gallium nitride, missing N atom adjacent to a Fe dopant on a Ga site (VN–FeGa), charge +2, spin 2, about Cs symmetry, nucleus: Ga with 4 N at 1.92 to 1.95 Å, 3.24 Å from the atom with the most spin / HSE06 (remark: the sign means little, as η is near 1) / ⁶⁹Ga nuclear quadrupole coupling eQV_zz/h 7.46 MHz / nuclear quadrupole coupling asymmetry η 0.94
β-gallium oxide (C2/m), N dopant on an O site adjacent to a F dopant on an O site (NO–FO), charge +1, spin 1/2, on the O site with 3 Ga at a mean 1.91 Å and the O site with 3 Ga at a mean 1.87 Å, about C1 symmetry, nucleus: Ga with 1 N at 1.93 Å and 4 O at 1.94 to 2.08 Å, 1.93 Å from the atom with the most spin / r2SCAN on HSE06 geometries (remark: the sign means little, as η is near 1) / ⁶⁹Ga nuclear quadrupole coupling eQV_zz/h -37.6 MHz
IGZO (P2/m), Zn on the Ga site (ZnGa), Ga and Zn ordered in rows, charge 0, spin 1/2, about Cs symmetry, nucleus: Ga with 5 O at 1.88 to 2.00 Å, 1.94 Å from the atom with the most spin / PBEsol on HSE06 geometries / ⁶⁹Ga nuclear quadrupole coupling eQV_zz/h 16.1 MHz / Voronoi atomic spin population ρ -0.005 electrons